Calculated properties

When α-PbO2-type magnesium hydride is calculated with PBEsol, the calculated bandgap is 3.40 eV.